{"compound": "BaZn9Al2", "space_group": "I41/amd", "method": "DFT (r2SCAN)", "imaginary part of the dielectric constant due to interband transitions at 3 eV": 15, "imaginary part of the dielectric constant due to interband transitions at 5 eV": 3.2}
{"compound": "V2MoSn", "space_group": "P4/mmm, tetragonal", "method": "DFT (r2SCAN)", "imaginary part of the dielectric constant due to interband transitions at 0.5 eV": 45, "imaginary part of the dielectric constant due to interband transitions at 0.75 eV": 40, "imaginary part of the dielectric constant due to interband transitions at 1 eV": 40, "imaginary part of the dielectric constant due to interband transitions at 1.25 eV": 32, "imaginary part of the dielectric constant due to interband transitions at 1.5 eV": 26, "imaginary part of the dielectric constant due to interband transitions at 2 eV": 30}
{"compound": "Mo12NiSi3", "space_group": "Pmmm, orthorhombic", "method": "DFT (r2SCAN)", "imaginary part of the dielectric constant due to interband transitions at 0.5 eV": 130, "imaginary part of the dielectric constant due to interband transitions at 0.75 eV": 72, "imaginary part of the dielectric constant due to interband transitions at 1 eV": 53, "imaginary part of the dielectric constant due to interband transitions at 1.25 eV": 43, "imaginary part of the dielectric constant due to interband transitions at 1.5 eV": 40, "imaginary part of the dielectric constant due to interband transitions at 2 eV": 35}
{"compound": "La4PtTeSe2", "space_group": "P2/m, monoclinic", "method": "r²SCAN+rVV10", "imaginary part of the dielectric constant due to interband transitions at 3 eV": 5.3, "imaginary part of the dielectric constant due to interband transitions at 5 eV": 8.2}
{"compound": "Sr2SnN2", "space_group": "Cmce, orthorhombic", "method": "DFT (r2SCAN)", "imaginary part of the dielectric constant due to interband transitions at 0.5 eV": 7.6, "imaginary part of the dielectric constant due to interband transitions at 0.75 eV": 1.8, "imaginary part of the dielectric constant due to interband transitions at 1 eV": 0.75, "imaginary part of the dielectric constant due to interband transitions at 1.25 eV": 1.3, "imaginary part of the dielectric constant due to interband transitions at 1.5 eV": 1.6, "imaginary part of the dielectric constant due to interband transitions at 2 eV": 1.8}
{"compound": "Nb5Pt4Cu", "space_group": "P4/mmm, tetragonal", "method": "DFT (r2SCAN)", "imaginary part of the dielectric constant due to interband transitions at 0.5 eV": 60, "imaginary part of the dielectric constant due to interband transitions at 0.75 eV": 42, "imaginary part of the dielectric constant due to interband transitions at 1 eV": 35, "imaginary part of the dielectric constant due to interband transitions at 1.25 eV": 37, "imaginary part of the dielectric constant due to interband transitions at 1.5 eV": 36, "imaginary part of the dielectric constant due to interband transitions at 2 eV": 29}
{"compound": "CaGaSn", "space_group": "P3m1", "method": "DFT (r2SCAN)", "imaginary part of the dielectric constant due to interband transitions at 0.5 eV": 0.14, "imaginary part of the dielectric constant due to interband transitions at 0.75 eV": 2.4, "imaginary part of the dielectric constant due to interband transitions at 1 eV": 4.2, "imaginary part of the dielectric constant due to interband transitions at 1.25 eV": 10, "imaginary part of the dielectric constant due to interband transitions at 1.5 eV": 19, "imaginary part of the dielectric constant due to interband transitions at 2 eV": 16}
{"compound": "Sr4Pd3Au", "space_group": "Pmm2, orthorhombic", "method": "DFT (r2SCAN)", "imaginary part of the dielectric constant due to interband transitions at 3 eV": 7.2, "imaginary part of the dielectric constant due to interband transitions at 5 eV": 3.8}
{"compound": "Sc2PSe", "space_group": "R-3m, rhombohedral", "method": "DFT (r2SCAN)", "imaginary part of the dielectric constant due to interband transitions at 3 eV": 8.1, "imaginary part of the dielectric constant due to interband transitions at 5 eV": 9.9}
{"compound": "DyNiC2", "space_group": "Amm2, orthorhombic", "method": "DFT (r2SCAN)", "imaginary part of the dielectric constant due to interband transitions at 3 eV": 9.0, "imaginary part of the dielectric constant due to interband transitions at 5 eV": 5.4}
{"compound": "Ba2PtAuIn4", "space_group": "Amm2, orthorhombic", "method": "DFT (r2SCAN)", "imaginary part of the dielectric constant due to interband transitions at 3 eV": 12, "imaginary part of the dielectric constant due to interband transitions at 5 eV": 4.8}
{"compound": "ordered Hf0.5Zr0.5Ni", "space_group": "Amm2, orthorhombic", "method": "DFT (r2SCAN)", "imaginary part of the dielectric constant due to interband transitions at 0.5 eV": 66, "imaginary part of the dielectric constant due to interband transitions at 0.75 eV": 57, "imaginary part of the dielectric constant due to interband transitions at 1 eV": 45, "imaginary part of the dielectric constant due to interband transitions at 1.25 eV": 34, "imaginary part of the dielectric constant due to interband transitions at 1.5 eV": 26, "imaginary part of the dielectric constant due to interband transitions at 2 eV": 20}
{"compound": "Ce2SnH2", "space_group": "I4/mmm, tetragonal", "method": "DFT (r2SCAN)", "imaginary part of the dielectric constant due to interband transitions at 3 eV": 13, "imaginary part of the dielectric constant due to interband transitions at 5 eV": 7.4}
{"compound": "ZrCo2Ga5", "space_group": "I4/mmm, tetragonal", "method": "DFT (r2SCAN)", "imaginary part of the dielectric constant due to interband transitions at 3 eV": 17, "imaginary part of the dielectric constant due to interband transitions at 5 eV": 13}
{"compound": "SrCoIrP2", "space_group": "I-4m2, tetragonal", "method": "DFT (r2SCAN)", "imaginary part of the dielectric constant due to interband transitions at 0.5 eV": 19, "imaginary part of the dielectric constant due to interband transitions at 0.75 eV": 15, "imaginary part of the dielectric constant due to interband transitions at 1 eV": 20, "imaginary part of the dielectric constant due to interband transitions at 1.25 eV": 19, "imaginary part of the dielectric constant due to interband transitions at 1.5 eV": 17, "imaginary part of the dielectric constant due to interband transitions at 2 eV": 12}
{"compound": "Ca3Ir2Zn9", "space_group": "Immm, orthorhombic", "method": "DFT (r2SCAN)", "imaginary part of the dielectric constant due to interband transitions at 3 eV": 8.7, "imaginary part of the dielectric constant due to interband transitions at 5 eV": 4.6}
{"compound": "Sc4CuZnAl2", "space_group": "R-3m, rhombohedral", "method": "DFT (r2SCAN)", "imaginary part of the dielectric constant due to interband transitions at 3 eV": 11, "imaginary part of the dielectric constant due to interband transitions at 5 eV": 8.0}
{"compound": "Zr2AuGa", "space_group": "P4/mmm, tetragonal", "method": "DFT (r2SCAN)", "imaginary part of the dielectric constant due to interband transitions at 3 eV": 12, "imaginary part of the dielectric constant due to interband transitions at 5 eV": 11}
{"compound": "Mg2GaAl", "space_group": "P21/m", "method": "DFT (r2SCAN)", "imaginary part of the dielectric constant due to interband transitions at 3 eV": 15, "imaginary part of the dielectric constant due to interband transitions at 5 eV": 2.6}
{"compound": "HfNbMnCo", "space_group": "F-43m, cubic", "method": "DFT (r2SCAN)", "imaginary part of the dielectric constant due to interband transitions at 3 eV": 26, "imaginary part of the dielectric constant due to interband transitions at 5 eV": 11}
{"compound": "ScRh2Sn2", "space_group": "Pmmn", "method": "DFT (r2SCAN)", "imaginary part of the dielectric constant due to interband transitions at 0.5 eV": 26, "imaginary part of the dielectric constant due to interband transitions at 0.75 eV": 25, "imaginary part of the dielectric constant due to interband transitions at 1 eV": 26, "imaginary part of the dielectric constant due to interband transitions at 1.25 eV": 27, "imaginary part of the dielectric constant due to interband transitions at 1.5 eV": 23, "imaginary part of the dielectric constant due to interband transitions at 2 eV": 15}
{"compound": "TiAsTe", "space_group": "Immm, orthorhombic", "method": "DFT (r2SCAN)", "imaginary part of the dielectric constant due to interband transitions at 3 eV": 24, "imaginary part of the dielectric constant due to interband transitions at 5 eV": 9.3}
{"compound": "BaAu2AlSe4", "space_group": "I222, orthorhombic", "method": "r²SCAN+rVV10", "imaginary part of the dielectric constant due to interband transitions at 0.5 eV": 4.5, "imaginary part of the dielectric constant due to interband transitions at 0.75 eV": 7.8, "imaginary part of the dielectric constant due to interband transitions at 1 eV": 7.4, "imaginary part of the dielectric constant due to interband transitions at 1.25 eV": 4.4, "imaginary part of the dielectric constant due to interband transitions at 1.5 eV": 3.3, "imaginary part of the dielectric constant due to interband transitions at 2 eV": 1.9}
{"compound": "Ba2InGa4Al3", "space_group": "P-4m2, tetragonal", "method": "DFT (r2SCAN)", "imaginary part of the dielectric constant due to interband transitions at 0.5 eV": 36, "imaginary part of the dielectric constant due to interband transitions at 0.75 eV": 28, "imaginary part of the dielectric constant due to interband transitions at 1 eV": 20, "imaginary part of the dielectric constant due to interband transitions at 1.25 eV": 21, "imaginary part of the dielectric constant due to interband transitions at 1.5 eV": 26, "imaginary part of the dielectric constant due to interband transitions at 2 eV": 30}